crystal; symmetry; case; measured; theory; remark; result
Al4PAs3; Pmm2; -1.5% uniaxial strain along [001]; -; hybrid DFT (HSE06); -; computed Eg (direct) 1.998 eV
Ca₂CdSeO₆; R3̄, No. 148; -; -; hybrid DFT (HSE06); -; "computed Eg (direct) 3.596 eV; arithmetic mean of the Voigt and Reuss shear moduli 46.56 GPa; modulus of elasticity (Hill average) 125.0 GPa; Hill-averaged Poisson ratio 0.342; longitudinal acoustic velocity (polycrystalline average) 6.172 km/s; transverse wave speed cT in a polycrystalline solid 3.025 km/s"
foordite tin niobate; -; (001)-plane biaxial strain: -4.5%; -; optB86b-vdW; -; computed Eg (direct) 1.670 eV
MgPb₂S₃; Immm, No. 71; -; -; rVV10; -; computed Eg (direct) 1.257 eV
MgBi₂Te₄; R3̄m, No. 166; applied [0001]–[11̄00] shear of +3.6%; -; rVV10; -; computed Eg (direct) 0.446 eV
titanium(IV) nitride (Ti₃N₄); C2/m, No. 12; at the lattice parameters of Hf₃N₄; -; DFT (PBEsol); -; computed Eg (direct) 0.791 eV
FrK₂F₃; P3̄m1, No. 164; uniaxially strained by +1.2% along [0001]; -; DD-RSH-CAM; doubtful: the differences between the cells may be largely numerical noise or rounding; computed Eg (direct) 11.02 eV
YLuInF7; Amm2; on the lattice of LuScInF7; -; hybrid DFT (HSE06); -; computed Eg (direct) 5.333 eV
MgGaAlSeSTe2; P1; +1.5% biaxial strain in the (010) plane, other dimensions held; -; WC; -; computed Eg (direct) 1.752 eV
Sr₄AsBiO; I4mm, No. 107; -; -; HSEsol; -; computed Eg (direct) 1.708 eV
Cs2Ga2As2O; C2/m; +2.25% shear strain between [100] and [010]; -; PBE0; -; "computed Eg (direct) 2.450 eV; strain energy per atom 1.006 meV per atom; τ 0.533 GPa"
3R-tungsten disulphide; -; -; smallest direct gap = 2.06 eV (3R, 77 K, A exciton transition energy, exciton binding not added); r2SCAN+D3(BJ); -; computed Eg (direct) 1.973 eV